Task: estimate the rev-vdW-DF2 result for the reaction CH3C(CH2)CC(CH2)CH3* + O* → CH3C(CH)CC(CH2)CH3* + OH* on the Ru(10-11) surface (remark: this method missed its lab check).
Answer: reaction barrier referenced to the separately adsorbed reactants 1.16 eV

Q: What does RPBE//rev-vdW-DF2 give for the conversion of C6H6* and O* to OH* and cyclic CCHCHCHCHCH* on molybdenum (111)?
A: The reaction barrier referenced to the separately adsorbed reactants is 1.18 eV.

Q: What does rev-vdW-DF2 give for the reaction RhCl(CO)2* + Si* → Rh(CO)2* + SiCl* on Rh(111) (remark: this method missed its lab check)?
A: The reaction barrier referenced to the separately adsorbed reactants is 0.42 eV.